First-principles data

free-standing (101) slab of polar orthorhombic (Pca21) ZrO$_{2}$ with 8 cation layers, top and bottom surfaces each with 1 adsorbed NH$_{3}$ per 37 Å² cell, polar direction c
functional: r2SCAN+rVV10
remark: not checked against measurements; it may have no barrier to the lower form; only metastable
average cation Bader charge in cation layer 1 (counted from the positive polar surface): 2.63 e
average cation Bader charge in cation layer 2 (counted from the positive polar surface): 2.66 e
average cation Bader charge in cation layer 3 (counted from the positive polar surface): 2.68 e
average cation Bader charge in cation layer 4 (counted from the positive polar surface): 2.68 e
average cation Bader charge in cation layer 5 (counted from the positive polar surface): 2.68 e
average cation Bader charge in cation layer 6 (counted from the positive polar surface): 2.68 e

free-standing (110) slab of polar orthorhombic (Pca21) HfO$_{2}$ with 8 cation layers, bulk P along [001], 3 surface oxygen per face per 36 Å² cell replaced, each by 2 fluorine atoms
functional: r2SCAN+rVV10
remark: not checked against measurements; it may have no barrier to the lower form; only metastable
mean Bader charge of the cations in cation layer 1, counted inward from the surface and averaged over the two faces: 2.72 e
mean Bader charge of the cations in cation layer 2, counted inward from the surface and averaged over the two faces: 2.70 e
mean Bader charge of the cations in cation layer 3, counted inward from the surface and averaged over the two faces: 2.68 e
mean Bader charge of the cations in cation layer 4, counted inward from the surface and averaged over the two faces: 2.66 e

free-standing (111) slab of polar orthorhombic (Pca21) Hf$_{0.5}$Zr$_{0.5}$O$_{2}$ with 6 cation layers, polar axis along c, alternating Hf/Zr layers, 2 OH⁻ added to the positive face and 2 H⁺ to the negative face per 1×2 cell (91 Å²)
functional: r2SCAN+rVV10
remark: not checked against measurements
average cation Bader charge in cation layer 1 (counted from the positive polar surface): 2.65 e
average cation Bader charge in cation layer 2 (counted from the positive polar surface): 2.67 e
average cation Bader charge in cation layer 3 (counted from the positive polar surface): 2.67 e
average cation Bader charge in cation layer 4 (counted from the positive polar surface): 2.67 e
average cation Bader charge in cation layer 5 (counted from the positive polar surface): 2.68 e
average cation Bader charge in cation layer 6 (counted from the positive polar surface): 2.65 e

a free-standing (101) film of 6 cation layers cut from rutile (P42/mnm) SnO2, with 1 HF taken up on each face per 27 Å² cell
functional: r2SCAN+rVV10
remark: not checked against measurements
mean Bader charge of the cations in cation layer 1, counted inward from the surface and averaged over the two faces: 2.56 e
mean Bader charge of the cations in cation layer 2, counted inward from the surface and averaged over the two faces: 2.60 e
mean Bader charge of the cations in cation layer 3, counted inward from the surface and averaged over the two faces: 2.60 e

isolated TiO$_{2}$(100) slab of 8 cation planes built from the α-PbO$_{2}$-like Pbcn phase, clean slab, indexed to a 4.5 × 5.5 × 4.9 Å bulk cell
functional: r2SCAN+rVV10
remark: not checked against measurements
mean Bader charge of the cations in cation layer 1, counted inward from the surface and averaged over the two faces: 2.24 e
mean Bader charge of the cations in cation layer 2, counted inward from the surface and averaged over the two faces: 2.35 e
mean Bader charge of the cations in cation layer 3, counted inward from the surface and averaged over the two faces: 2.35 e
mean Bader charge of the cations in cation layer 4, counted inward from the surface and averaged over the two faces: 2.35 e

substrate-free film of 10 cation layers cut parallel to (11-20) from a wurtzite-type ZnO crystal (P63mc), with 4 adsorbed H$_{2}$O per face in a 29 Å² surface unit cell
functional: r2SCAN+rVV10
remark: not checked against measurements
mean Bader charge of the cations in cation layer 1, counted inward from the surface and averaged over the two faces: 1.32 e
mean Bader charge of the cations in cation layer 2, counted inward from the surface and averaged over the two faces: 1.27 e
mean Bader charge of the cations in cation layer 3, counted inward from the surface and averaged over the two faces: 1.27 e
mean Bader charge of the cations in cation layer 4, counted inward from the surface and averaged over the two faces: 1.27 e
mean Bader charge of the cations in cation layer 5, counted inward from the surface and averaged over the two faces: 1.27 e

a free-standing (11-20) film of 10 cation layers cut from wurtzite (P63mc) GaN, at -2% biaxial strain, bare
functional: r2SCAN+rVV10
remark: not checked against measurements
mean Bader charge of the cations in cation layer 1, counted inward from the surface and averaged over the two faces: 1.52 e
mean Bader charge of the cations in cation layer 2, counted inward from the surface and averaged over the two faces: 1.62 e
mean Bader charge of the cations in cation layer 3, counted inward from the surface and averaged over the two faces: 1.63 e
mean Bader charge of the cations in cation layer 4, counted inward from the surface and averaged over the two faces: 1.63 e
mean Bader charge of the cations in cation layer 5, counted inward from the surface and averaged over the two faces: 1.63 e